Simulation summary

## Ni$_3$Pt in R-3m
DFT-PBEsol results
magnetization M: 0.6 μ_B/atom
experimental value: Ni0.75Pt0.25 (alloy): saturation moment per atom 0.44 μB

## CsLaS$_2$ in R-3m, (0001) biaxial strain, ε$_∥$ = +3%, ε$_⊥$ = 0
DFT-PBEsol results
lowest optical phonon frequency at Γ (imaginary shown as negative): 48.92 cm⁻¹

## MoTe$_2$ (molybdenum ditelluride), 2D sheet
DFT-HSE06 results
E$_{vac}$ − E$_{CBM}$: 3.5 eV

## InAlN$_2$ in R-3m
HSE06@PBE results
calculated band-gap energy: 3.0 eV
experimental value: Al0.5In0.5N (alloy, wurtzite, P63mc): optical gap 2.56 eV (film, sputtered on sapphire, degenerate n-type 10^20-10^21 cm-3, Burstein-Moss shifted)

## SnGeSi$_6$O$_{16}$ in C2, (010) biaxial strain, ε = -1%
PET-OMat-S (machine-learned potential) results
V/N: 16 A^3/atom

## CoNi$_2$Si$_6$ in Immm, (001) biaxial strain, ε = +1.5%
CHGNet 0.3.0 (machine-learned potential) results
ΔE vs. the undeformed cell: 2.266 meV/atom
average in-plane normal stress (+ tensile, − compressive): 1.904 GPa

## Sn3GeS8, sheet, +3% uniaxial strain along a shortest lattice vector
DFT-PBE results
remark: doubtful
hole eff. mass (directional harmonic avg.): 0.786 m0

## TlPbClI$_2$ in P4/mmm, at 4.5 GPa
DFT-PBEsol results
V/N: 36 A^3/atom